With PBEsol, we obtain for tetragonal SnCuO2 (P4mm, no. 99) (remark: doubtful) a density of states at the Fermi level of 0.452 states/eV per atom and a mean Fermi velocity of 3.248 10⁵ m/s. Calculations on the (100) surface plane of orthorhombic Ti2NiSn (Ama2, no. 40) (6.8-Å-thick slab) with r2SCAN (remark: doubtful) yield a density of states at the Fermi level of 1.057 states/eV per atom. With LDA, we obtain for 1T-TiSSe (P3m1, no. 156) a density of states at the Fermi level of 0.254 states/eV per atom and a mean Fermi velocity of 3.628 10⁵ m/s. Calculations on rhombohedral Ni2O3 (R-3c, no. 167) with LDA yield a density of states at the Fermi level of 0.813 states/eV per atom and a largest spin moment on one atom of 0.000 μB. With PBEsol, we obtain for the (11-20) surface of TaNbN2 (P-6m2) (5.9 Å film) (remark: doubtful) a density of states at the Fermi level of 0.680 states/eV per atom. Calculations on a sheet of TaS2 (R-3m) (3 layers) with LDA (VWN) yield a density of states at the Fermi level of 0.507 states/eV per atom. With PBE, we obtain for the (001) surface plane of orthorhombic CoB (Pnma, no. 62) (7.8-Å-thick slab) a density of states at the Fermi level of 0.657 states/eV per atom. With r2SCAN, we obtain for tetragonal In3AsP2 (P4mm, no. 99) a density of states at the Fermi level of 0.318 states/eV per atom. With vdW-DF, we obtain for a slab model of the (111) surface of Co (~10 Å thick, outermost Co replaced by Fe) a density of states at the Fermi level of 1.550 states/eV per atom, a spin polarisation near the Fermi level of -68.14 % and a largest spin moment on one atom of 2.400 μB. With PBE, we obtain for rhombohedral InBP2 (R3m, no. 160) a density of states at the Fermi level of 0.062 states/eV per atom. Calculations on the (010) surface plane of orthorhombic PtSi (Pnma, no. 62) (3.6-Å-thick slab) with PBEsol (remark: doubtful) yield a density of states at the Fermi level of 0.650 states/eV per atom. Calculations on orthorhombic NbW2Mo2 (Fmmm, no. 69) with PBEsol yield a density of states at the Fermi level of 0.482 states/eV per atom. With optB88-vdW, we obtain for a sheet of WVS4 (Pmmn) (1 layer) a density of states at the Fermi level of 0.459 states/eV per atom. With PBEsol, we obtain for PbSiGe2 (P3m1) a density of states at the Fermi level of 0.148 states/eV per atom and a mean Fermi velocity of 3.883 10⁵ m/s. With PBEsol, we obtain for orthorhombic CoNiB2 (Pmn21, no. 31) a density of states at the Fermi level of 0.436 states/eV per atom. With WC, we obtain for the (110) surface plane of rock-salt AlAs (13.0-Å-thick slab) a density of states at the Fermi level of 0.271 states/eV per atom.